Computed values

1. hexagonal GaZn<sub>3</sub>Mg<sub>6</sub> [P6<sub>3</sub>mc]: revTPSS volume per atom 19 A^3/atom
2. hexagonal Mo<sub>3</sub>W<sub>4</sub>Zn<sub>4</sub>N<sub>14</sub> [P-6m2]: DFT (r2SCAN) volume per atom 10 A^3/atom
3. InAl4N5 [Cmc21]: hybrid DFT (HSE06) volume per atom 11 A^3/atom
4. tetragonal Be<sub>2</sub>CuBS<sub>4</sub> [I-42m]: DFT (r2SCAN) volume per atom 14 A^3/atom